Calculated properties

Hf₃BN₂ in Immm, dilute limit of Ti doping by r2SCAN -> E_sol(Ti) 0.01 eV, Ti solution enthalpy at saturation 0.52 eV, relaxation volume of the Ti solute -3.8 Å3
Mo₂C in P-31m, dilute limit of Ti doping by r2SCAN -> E_sol(Ti) -1.60 eV, Ti solution enthalpy at saturation 0.32 eV, relaxation volume of the Ti solute 0.0 Å3
V₈C₇ in P4₃32, dilute limit of Ti doping by r2SCAN -> E_sol(Ti) -2.02 eV, Ti solution enthalpy at saturation -0.06 eV, relaxation volume of the Ti solute 2.2 Å3
TaHf₄N₄ in I4/m, dilute limit of Ti doping by r2SCAN -> E_sol(Ti) -0.69 eV, Ti solution enthalpy at saturation -0.15 eV, relaxation volume of the Ti solute -1.1 Å3